CsHf2P3 (space group P-3m1) | r²SCAN+rVV10 | ΔH_f: -1.11 eV/atom
VV⁰ in 3C-SiC with back Sn at (−2, +0.2, −2)% strain | r²SCAN energies of spin-polarised determinants | energy of the singlet state above the triplet: 0.16 eV
TlBiW2O8 (space group No. 15), niobium substituting for tungsten | r2SCAN | room-temperature linewidth of the acceptor emission band: 0.78 eV | Huang-Rhys factor of the defect: 16.8
In-doped Si (10^18 cm⁻³) grown at 900 °C | r²SCAN | base-10 logarithm of the hole concentration per cm³: 17.69 | log10 of the solid solubility limit in atoms/cm³: 17.23 | μ − μ_sat: 0.184 eV
LaRhPb (11-21) surface (space group No. 189) | PET-MAD | E_ads(N2, molecular) (MLIP energies and geometries): -0.51 eV
TbNi2As2 (space group No. 129) | r2SCAN | ΔH_f: -0.87 eV/atom
CrUO5(SO4) (space group No. 14) | HSE06 | calculated minimum direct band gap: 3.76 eV
SrMgHfO4 (space group No. 26) | r2SCAN | magnetization M: 0.00 μB per atom